We ran r2SCAN+rVV10 on the (120) surface of Hf3Sn [P42/n] and found that its surface energy per unit area is 1.86 J m-2.
When the (110) surface of Ni4CuZn3 [I4/mmm] (no spin) is calculated with r2SCAN meta-GGA, the surface energy per unit area is 1.93 J m-2.
We ran r2SCAN meta-GGA on a Sc2Se3(103) slab [Fddd, No. 70] and found that its surface energy per unit area is 0.48 J m-2.
When GeSiS3 [P21/c, No. 14] is calculated with r2SCAN meta-GGA, the density ρ is 2.65 g/cm3, the energy relative to the most stable decomposition products is 32 meV atom⁻¹ and the cohesion energy is 4.03 eV/atom.
We ran r2SCAN meta-GGA on Ti2Ge [P-62m, No. 189] and found that its E_form is -0.67 eV/atom.
When CuRuO4 [Cmmm, No. 65] is calculated with r2SCAN meta-GGA, the cell volume per atom is 10.1 Å³/atom.
When a chlorine interstitial (Cl_{i}) in MgB9N [R-3m, No. 166] is calculated with the study of a defect (r2SCAN, against HSE06's band edges, with one trapped carrier's self-interaction removed), the ΔEf of the defect at midgap under optimal growth conditions for its formation is 7.69 eV and the interstitial formation energy at mid-gap (elemental reference) is 5.46 eV.
When LaBi7Si8O28 [C2, No. 5] is calculated with r2SCANh, the net magnetic moment μ is 0.00 μ_B/atom.